First-principles data

formula, space group, functional, remark, formation energy from the elements [eV per atom]
ordered IrIn0.2Al0.8, P4/mmm, DFT (r2SCAN), -, -0.87
hexagonal MnPtGa, P63/mmc, hybrid DFT (HSE06), -, -0.75
AgGaP2Se6, C2, rVV10, -, -0.17
Hf2CuPd, Fm-3m, DFT (PBEsol), -, -0.34
Hf3TeSe2H3I3, Cm, rVV10, -, -0.96
Na2AuBi, Cmcm, DFT (r2SCAN), -, -0.45
In2CO, R-3m, hybrid DFT (HSE06), -, -0.02
ordered TiS0.5Se1.5, P-3m1, vdW-DF-cx, -, -1.34
K4AuBr2Cl, P2/m, DFT (PBEsol), -, -1.42
NbV2MoB4, Amm2, PET-MAD-S 1.6 (machine-learned potential), -, -0.78
Th3S3H3IBr2, Cm, vdW-DF-cx, doubtful: it includes the strain energy of another functional's geometry, -1.61
AgAuSn2, P4/mmm, DFT (PBEsol), -, 0.01
LaGa3, Pmmn, DFT (r2SCAN), -, -0.58
PbCd5Te2S4, P1, DFT (LDA), doubtful: it includes the strain energy of another functional's geometry, -0.49
ordered Ta2Mo0.5W2.5, P4/mmm, DFT (r2SCAN), -, -0.10
ordered Sn0.375Si0.125Ge0.5, Amm2, optB88-vdW, -, 0.09
GaPOS3, P1, DFT (LDA), -, -0.97
Sr3Ca3PbS8, R-3m, DFT (r2SCAN), -, -2.00
ZrPd4Pt4, Cm, DFT (r2SCAN), -, -0.52
MgAl2SeS2Te, P1, DFT (r2SCAN), -, -1.16
HfZrRu2P2, P-4m2, SCAN+rVV10, -, -0.70
Pt5Zn3, R-3m, DFT (LDA), doubtful: it includes the strain energy of another functional's geometry, -0.38
Mg2Cd4TeSSe4, C2/m, hybrid DFT (HSE06), doubtful: it includes the strain energy of another functional's geometry, -0.80
Sn7STe6, R-3m, DFT (LDA), -, -0.27